Simulation summary

the gas-phase dissociative electron attachment e⁻ + SeH(SMe) → SeH⁻ + SMe by ωB97M-V//ωB97X-D3(BJ) (remark: not checked against measurements) -> Eth (thermochemical, 0 K) 0.22 eV